{"formula": "pristine Ir(111)", "case": "surface Ir atom (bonded to 9 Ir, and to O of the adsorbate; 0.1 Å above the adsorbate-free surface's top heavy atom; one of 3 alike) beside the adsorbed product of the step OMe* → O* + CH3* (earlier: OMe is adsorbed alone), 0.98 nm⁻² coverage", "xc": "r²SCAN+rVV10", "remark": "the product may have lower forms", "Ir-Ir bond length (min) [Å]": 2.67, "longest Ir–Ir bond length [Å]": 2.78, "bond length between surface Ir and adsorbate O [Å]": 2.04}
{"formula": "Na2Si2O5 in non-crystalline form", "case": "one H2O molecule", "xc": "r²SCAN+rVV10", "remark": "not checked against measurements; a learned potential made the glass; for the intact gas, which may also react with the glass; in some cells one of the path's saddles is unconfirmed, so the barrier may be too low, or a lower path may be missing", "5-cell median of the bottleneck energy on the easiest permeation path through the glass, relative to the permeant in vacuum [eV]": 0.14, "activation energy for permeation with ZPE correction (peak of the most favourable route through the glass, measured from the free gas, median across 5 cells) [eV]": 0.23, "median diffusion barrier over 5 cells (highest point on the lowest-barrier path through the glass, relative to the lowest-energy site) [eV]": 1.35, "zero-point-corrected migration barrier (maximum along the most favorable pathway through the glass, referenced to the deepest site, median of 5 simulation cells) [eV]": 1.37}
{"formula": "Si4O5N2 in non-crystalline form", "case": "reaction Si-N + HBr → Si-Br + H-N of one molecule with one Si-N bond, single representative site, d(Si–N) = 1.73 Å, attacked Si coordination: 2 O + 2 N, leaving N coordination: 3 Si, ∠Si–N–Si = 123° and 125° to the breaking bond", "xc": "r²SCAN+rVV10", "remark": "this method missed its lab check on reaction energies; a learned potential made the glass; the attacked bond doesn't fully break", "ΔG_r (T = 25 °C, p_i = 1 bar for every gas) [eV]": 1.18, "ΔG_r (T = 400 °C, p_i = 1 bar for every gas) [eV]": 1.80, "ΔG_r (T = 900 °C, p_i = 1 bar for every gas) [eV]": 2.59}
{"formula": "cubic diamond (C)", "case": "lattice vacancy next to a substitutional beryllium dopant, charge -1, spin 1/2, about Cs symmetry, nucleus: C with 3 C at 1.50 to 1.53 Å and 1 Be at 1.81 Å, 2.97 Å from the atom with the most spin, mean of 2 alike", "xc": "r²SCAN on HSE06 geometries", "remark": "in a test radical the isotropic part was over 25% off the all-electron value", "¹³C isotropic hyperfine parameter a_iso [MHz]": -9.22, "¹³C anisotropic hyperfine parameter b (A∥ = a + 2b) [MHz]": -3.39}
{"formula": "zircon-type HfSiO4", "case": "silicon-on-hafnium antisite defect next to aluminum incorporated on the silicon sublattice, ground-state structure at each charge state q", "xc": "r2SCAN", "remark": "the supercell may bias an open shell's anisotropy; not checked against measurements", "strain derivative of the defect formation energy, dE_f/dε, for biaxial tension in the (001) plane, q = -2, E_F at the VBM [meV/%]": -56, "minimum ∂E_form/∂ε over orientations, uniaxial tension along [100] with lateral relaxation, charge state -2, Fermi level at E_v [meV/%]": -61, "formation energy change per unit tensile strain under [100] uniaxial stress, highest value over orientations, q = -2, E_F at the valence band maximum [meV/%]": 8}
{"formula": "m-ZrO2", "case": "interstitial fluorine next to niobium incorporated on the zirconium sublattice, +1 charge state, S = 1/2, symmetry close to C1", "xc": "DD-PBE0 on HSE06 geometries", "remark": "a lower, rearranged state exists", "N↑ − N↓ summed over all F atoms [electrons]": 0.09, "N↑ − N↓ summed over all Nb atoms [electrons]": 0.00, "N↑ − N↓ summed over all O atoms [electrons]": 0.93, "N↑ − N↓ summed over all Zr atoms [electrons]": -0.02}
{"formula": "reaction Rh(CH2CHCHCH2)(Cp)* → Rh(cyclo[CCHCHCHCH])(CH2CHCHCH2)* + H* on Rh(211) precovered with 7.3 CO per nm²", "case": "surface cell area 1.78 nm²", "xc": "harmonic transition-state theory on optB88-vdW//rev-vdW-DF2", "remark": "the same calculation in rev-vdW-DF2 missed its lab check on clean surfaces' barriers; may be too fast, as any rise to the separated fragments isn't counted", "log10 k_fwd (s⁻¹) at 200 °C": 0.1, "log10 k_fwd (s⁻¹) at 300 °C": 2.3, "log10 k_fwd (s⁻¹) at 400 °C": 3.9, "log10 of the reactive uptake coefficient at 300 °C, excluding site blocking by the layer": 0.0}
{"formula": "Zn on Si's site near the interface of pseudomorphic Si0.75Ge0.25 on Si(001)", "case": "2.0-Å depth into Si0.75Ge0.25 relative to interface 1, bonded to 4 Si atoms", "xc": "HSE06", "remark": "one site in one model; this method missed its lab check", "defect transition level above the valence band of Si0.75Ge0.25 for charge -1 → -2, without lattice relaxation after the transition [eV]": 0.51, "relaxation energy after the vertical transition from charge -1 to -2 [eV]": 0.11, "offset ΔQ of the potential energy minima in the configuration coordinate diagram, -1/-2 [amu^½ Å]": 1.6}
{"formula": "ferroelectric orthorhombic HfO2", "case": "strontium incorporated on the hafnium sublattice next to scandium incorporated on the hafnium sublattice, ground-state structure at each charge state q", "xc": "DD-r²SCAN", "remark": "the pair may not be bound; not checked against measurements", "lowest principal value of the force dipole tensor at defect charge q = -3, Fermi level at the top of the valence band (positive when it dilates the crystal) [eV]": 16.8, "P_2 (principal elastic dipole components ordered P_1 ≤ P_2 ≤ P_3, positive = expansive), q = -3, E_F = E_VBM [eV]": 25.7, "largest eigenvalue of the defect force-dipole tensor at charge -3, with the Fermi level at the valence band edge (positive when the defect expands the lattice) [eV]": 32.1}
{"formula": "one Se atom on free-standing monolayer h-BN with a four-atom hole (one B and its three neighbours)", "xc": "r²SCAN+rVV10", "remark": "r2SCAN+rVV10 missed the one such barrier measured; bonds of the sheet break open; only between two bound sites, not for getting free; leaving the opening costs more", "ΔE‡ for passage through the sheet (from the landing site) [eV]": 1.02}
{"formula": "Si-H/NH-terminated β-Si3N4(0001) at 6.0 and 6.0 nm⁻² respectively", "case": "etch step (*N)2(*NH)SiH + HCl(g) → (*N)2(*NH)SiCl + H2(g) (HCl replacing H), 1.50 nm² surface cell", "xc": "HSE06-D3(BJ)//r²SCAN+rVV10 with a ωB97M-V cluster correction", "remark": "r2SCAN+rVV10 missed its lab check on barriers", "barrier height ΔE‡ above the adsorbed pre-reaction complex [eV]": 1.57, "transition state energy E_TS referenced to the free reactants [eV]": 1.29, "E_a,rev (from adsorbed products) [eV]": 2.34}
{"formula": "one adsorbed Ti atom on an Fe(100) substrate", "xc": "transition-state theory on r²SCAN+rVV10 with RPBE's prefactor", "remark": "this method missed its lab check on barriers; functionals disagree on its spin; the prefactor is assumed, and may be tenfold off", "surface exchange rate per path for the adatom at 25 °C [s⁻¹]": 8.6e-06, "surface exchange rate per path for the adatom at 100 °C [s⁻¹]": 0.032, "surface exchange rate per path for the adatom at 250 °C [s⁻¹]": 380, "surface exchange rate per path for the adatom at 400 °C [s⁻¹]": 69000}
{"formula": "electron-impact ion-pair formation from the gas-phase MoCl5–pyridine adduct, giving MoCl4(py)⁺ and the Cl⁻ anion with the electron scattered", "case": "py: pyridine", "xc": "PBE0-D3(BJ)//ωB97X-D3(BJ)", "remark": "not checked against measurements", "E_th (thermochemical, 0 K) [eV]": 6.30}
{"formula": "zircon-type ZrSiO4", "case": "interstitial hydrogen next to aluminum incorporated on the silicon sublattice, charge +1, spin 1/2, about C1 symmetry, nucleus: Al with 4 O at 1.68 to 1.81 Å, part of the defect, 1.81 Å from the atom with the most spin", "xc": "DD-PBE0 on HSE06 geometries", "²⁷Al C_Q [MHz]": -19.0, "site spin magnetisation (Voronoi-cell integration) [electrons]": -0.003}
{"formula": "interstitial hydrogen near the interface between Si3N4 and Si(111)", "case": "Δz = 4.1 Å into Si from interface 2, 2 Si bonded in the +1 state, 1 Si in the -1 state", "xc": "HISS", "remark": "one site in one model; shallow levels aren't counted; its depth differs with its charge", "stable charge state q for E_F = E_V (Si) [e]": 1, "most stable charge state for a Fermi level at the Si conduction-band edge [e]": -1}
{"formula": "hydroxylated α-cristobalite SiO2(101) with 4.9 single silanols per nm²", "case": "reaction O-InCl2* + Sb(SiMe3)3 → O-InCl(Sb(SiMe3)2)* + SiMe3Cl (ligand swap with a co-reactant; following O-H* + InCl3 → O-InCl2* + HCl; the grafted In is bonded to one O and one OH of the surface), 1.63 nm² surface cell", "xc": "transition-state theory on HSE06-D3(BJ)//r²SCAN+rVV10", "remark": "not checked against measurements", "log10 of the rate constant in s⁻¹ from the adsorbed state at 100 °C": -3.4, "log10 of the rate constant in s⁻¹ from the adsorbed state at 200 °C": 0.0, "log10 of the rate constant in s⁻¹ from the adsorbed state at 300 °C": 2.1, "log10 of the rate constant in s⁻¹ from the adsorbed state at 400 °C": 3.7}
{"formula": "bixbyite In2O3", "case": "palladium incorporated on the indium sublattice, 6-fold O-coordinated In site, mean distance 2.18 Å, total magnetic moment 0 μB for q = +1 and 1 μB for q = 0", "xc": "r2SCAN", "remark": "one charge would lose its carrier to a band; the host also self-traps holes; such barriers missed their lab check, and real ones can be far lower", "classical barrier for hole capture at charge state 0 (configuration-coordinate diagram) [eV]": 0.15}
{"formula": "gaseous Cu(OH)2", "case": "name: dihydroxocopper", "xc": "binary-encounter-Bethe (BEB) theory on Hartree-Fock orbitals with an ωB97M-V threshold", "remark": "not checked against measurements; its ionization threshold is unsure", "Maxwellian electron-impact ionization rate coefficient at T_e = 2 eV [m³/s]": 6.3e-17, "Maxwellian electron-impact ionization rate coefficient at T_e = 3 eV [m³/s]": 6.7e-16, "Maxwellian electron-impact ionization rate coefficient at T_e = 5 eV [m³/s]": 5.4e-15}
{"formula": "the aqueous cleavage of the Si-Si bond of Si(SiH3)(OH)2-SiH3 (a cluster model of silicon) by OH⁻", "case": "2 further explicit waters, etchant at 1 mol/L, associative path", "xc": "ωB97M-V/SMD//B3LYP-D4", "remark": "this method missed its lab check", "electronic energy of the reactant complex relative to the isolated reactants [kJ/mol]": -83.4, "electronic energy of TS1 (Si–O bond formation) relative to the isolated reactants [kJ/mol]": -43.4, "E_el(INT1, adduct) − E_el(separated reactants) [kJ/mol]": -71.9, "TS2 electronic energy referenced to the free reactants (Si-Si bond-breaking step) [kJ/mol]": -61.5, "electronic energy of the second intermediate (bond cleaved, new group on the central atom) relative to the separated reactants [kJ/mol]": -92.8, "third-step (H transfer) transition-state electronic energy relative to the reactants at infinite separation [kJ/mol]": -78.4}
{"formula": "fluorinated anatase TiO2(101) carrying 10.3 F/nm²", "case": "top Ti atom (originally bonded to 4 O and 2 F) carrying 3 NMe2 (the surface has 3 F fewer), 1.16 nm² surface cell", "xc": "r²SCAN+rVV10", "remark": "a state may be metastable", "QTAIM charge of the Ti atom [e]": 2.17, "total ligand charge by Bader partitioning [e]": -1.08, "displacement of the Ti atom toward the vacuum [Å]": 1.70, "minimum Ti-surface bond length [Å]": 1.99, "residual coordination number of the Ti atom to the surface": 3}
{"formula": "reaction Ni(tmeda)Cl2* → Ni(tmeda)Cl* + Cl* on Al-terminated NiAl(100)", "case": "tmeda: tetramethylethylenediamine", "xc": "rev-vdW-DF2", "remark": "this method missed its lab check; it probably has a faster way to split", "reaction barrier measured from the adsorbed reactant [eV]": 0.10, "transition-state energy referenced to the vapor-phase reactant [eV]": -5.11}
{"formula": "RhAl", "sg": "Pm-3m", "case": "gallium incorporated on the aluminum sublattice", "xc": "PBEsol on r²SCAN geometries", "remark": "not checked against measurements", "heat of solution of gallium (references: bulk Ga and bulk Al) [eV]": 0.76}
{"formula": "PtSi", "sg": "Pnma", "case": "free-standing 1.17 nm diameter [100] nanowire, 40 atoms per repeat, as Pt20Si20", "xc": "RPBE on rescaled r²SCAN geometries", "remark": "this method missed its lab check on elements' work functions; partly reconstructed from the ideal cut", "Φ [eV]": 4.60}
{"formula": "4H-SiC", "case": "palladium incorporated on the silicon sublattice, 4H polytype, Si(h) site, q = +2, no phonon-carrier scattering, defect concentration 1×10²⁰ cm⁻³", "xc": "r²SCAN + T-matrix and Boltzmann transport", "remark": "this method missed its lab check on dopants that give free carriers; the defect's scattering is probably a little low", "κ_L (⊥ c, 300 K) [W/(m K)]": 169, "lattice thermal conductivity along the c axis at room temperature [W/(m K)]": 149}